Crystal & Method & Remark & d$_{min}$(Si–Mo), adsorbate Si to surface Mo [angstrom] & d$_{min}$(H–Mo), adsorbate H to surface Mo [angstrom] & Si–H bond distance in the adsorbate [angstrom] & Si–Cl bond distance in the adsorbate [angstrom] \\
\hline
adsorbed SiH$_2$Cl on Mo(321) & rev-vdW-DF2 & some starts fell apart, so it may be short-lived & 2.50 & 1.88 & 1.68 & 2.13 \\